{"compound": "cubic ordered Mg2Sn0.5Si0.5O4", "space_group": "F-43m, #216", "system": "ε_biax = +3% in the (001) plane", "method": "PBE", "computed band gap [eV]": 2.72}
{"compound": "rhombohedral Be3HgS2Te2", "space_group": "R3m, #160", "method": "MACE-MPA-0 (machine-learned potential)", "E_f [eV atom⁻¹]": -0.39}
{"compound": "Y2InN3", "space_group": "Immm", "method": "PBEsol", "conduction-band effective mass [m₀]": 0.37}
{"compound": "hexagonal niobium monophosphide", "space_group": "P-6m2, #187", "method": "vdW-DF-C09", "lowest q = 0 optical phonon frequency ν_opt (minus sign if imaginary) [cm⁻¹]": 341.6}
{"compound": "trigonal ZrPtS4", "space_group": "P-3m1, #164", "method": "rev-vdW-DF2", "E_f [eV atom⁻¹]": -1.09}
{"compound": "β-trisilicon tetranitride", "system": "under biaxial strain of -2.25% in the (10-10) plane, other dimensions fixed", "method": "WC", "direction-averaged hole mass mh (harmonic mean) [m₀]": 0.967}
{"compound": "Co2RuPtCu4", "space_group": "P4mm", "method": "SevenNet-0 (machine-learned potential)", "mean atomic volume [Å^3/atom]": 12.4}
{"compound": "berthierite (FeSb2S4)", "space_group": "Pnma", "system": "-2.4% biaxial strain in the (001) plane", "method": "r2SCAN", "maximum first-shell bond length around iron [angstrom]": 2.355, "strain along the (001) plane normal [%]": 2.101}